Simulation summary

PET-MAD-S 1.6 (machine-learned potential) predicts that Tl2SnZn2Te4 (C2/m) has a volume of 32.1 Å³ per atom.